Computed values

1. Mg6Pt2Ga intermetallic (Immm, No. 71): r2SCAN meta-GGA ΔE_f -0.52 eV per atom
2. Ti2Al3 (Fdd2): r2SCAN meta-GGA ΔE_f -0.42 eV per atom
3. scandium cobalt antimonide Sc6Co2Sb (Immm, No. 71): r2SCAN meta-GGA ΔE_f -0.39 eV per atom
4. Hf2TiNi9 intermetallic (P4/mmm, No. 123): r2SCAN meta-GGA ΔE_f -0.46 eV per atom
5. sodium calcium vanadium chloride Na2CaVCl6 (R3, No. 146): r²SCAN+U ΔE_f -2.11 eV per atom
6. RbH2I3O9 (P1): r2SCAN meta-GGA ΔE_f -0.66 eV per atom
7. RbDySe2O8 (P-3, No. 147): r2SCAN meta-GGA ΔE_f -1.70 eV per atom
8. Pu2Br2F3 (C2/m, No. 12): r²SCAN+U ΔE_f -3.19 eV per atom
9. Dy2Ni2Sn intermetallic (P4/mbm, No. 127): r2SCAN meta-GGA ΔE_f -0.61 eV per atom
10. Ga2SiTe (I-42d, No. 122): r²SCAN+rVV10 ΔE_f -0.18 eV per atom
11. C14H16CuN4O5 (P-1): r²SCAN+rVV10 ΔE_f -0.31 eV per atom
12. lithium bismuth copper fluoride LiBiCu2F8 (I422, No. 97): r2SCAN meta-GGA ΔE_f -2.29 eV per atom
13. K4Ac3PuTe8 (R-3m): r²SCAN+rVV10 ΔE_f -1.68 eV per atom
14. Ba4AsSeBr2 (P2/m, No. 10): r²SCAN+rVV10 ΔE_f -2.04 eV per atom
15. La3Sn intermetallic (I4/mmm, No. 139): r2SCAN meta-GGA ΔE_f -0.52 eV per atom
16. MgPt6Cu (Fm-3m): r2SCAN meta-GGA ΔE_f -0.37 eV per atom